Simulation summary

Compound & Symmetry & Case & Theory & Remark & Bulk modulus B [GPa] & measured \\
\hline
Mg$_{2}$Hg$_{2}$S$_{3}$Se & R3m & - & PBEsol & - & 56 & - \\
CaPd$_{3}$Ge & Imma & at the lattice parameters of BaPd$_{3}$Ge & PET-OMat-S (machine-learned potential) & - & 35 & - \\
AlAs & Pa-3 & - & PET-OMat-S (machine-learned potential) & - & 64 & AlAs (zincblende, F-43m): bulk modulus 77.9 GPa \\
Pd$_{8}$Ge & I4/mmm & - & PBEsol & - & 199 & - \\
Pt7Ni & I4/mmm & - & r2SCAN & not the ground state & 262 & - \\
MnV & Pm-3m & - & PET-OMat-S (machine-learned potential) & - & 222 & - \\
LuGeSi & Cmcm & - & PBEsol & - & 88 & - \\
TaW$_{3}$Pt$_{2}$ & Cmmm & - & HSE06 & - & 305 & - \\
Ti$_{2}$Ir$_{4}$Ni$_{2}$B & I4/mmm & - & MACE-MPA-0 (machine-learned potential) & - & 265 & - \\
1T-TaS$_{2}$ & P$\bar{3}$m1 & - & optB88-vdW & - & 50 & - \\
KSnH & P2$_{1}$/m & - & r2SCAN & - & 17 & - \\
Zr$_{4}$GaPbC$_{2}$ & P$\bar{6}$m2 & - & SevenNet-l3i5 (machine-learned potential) & - & 119 & - \\
MoMn$_{2}$Ga & Fm$\bar{3}$m & - & PBEsol & - & 249 & - \\
TaNbN & P4/nmm & - & PBEsol & - & 276 & - \\
C$_{4}$H$_{5}$AsO$_{4}$S & P$\bar{1}$ & - & rVV10 & - & 13 & - \\
HgAsP & R3m & - & PBEsol & - & 25 & - \\
Zn$_{2}$Pd$_{6}$B & Fm$\bar{3}$m & at the lattice parameters of Mg$_{2}$Pd$_{6}$B & PET-MAD-S 1.6 (machine-learned potential) & - & 125 & - \\
RbPb$_{2}$F$_{5}$ & I4/mmm & - & r2SCAN+rVV10 & - & 38 & - \\
TaNbAs2 & Imm2 & - & LDA & - & 192 & - \\
Ga$_{4}$AlP$_{5}$ & I$\bar{4}$m2 & - & PET-OMat-S (machine-learned potential) & - & 76 & - \\
Zr$_{2}$WTi$_{2}$C$_{5}$ & R3m & R3m atomic arrangement with 12% mixed pairs & PBEsol & - & 274 & - \\
Co$_{5}$Al$_{4}$Ge & P4/mmm & - & PET-OMat-S (machine-learned potential) & - & 170 & - \\
Ba$_{3}$SiO & Imma & - & PBEsol & - & 43 & - \\
Cr$_{3}$Ru & Pm$\bar{3}$n & at the lattice parameters of Cr$_{3}$Co & PBEsol & - & 421 & - \\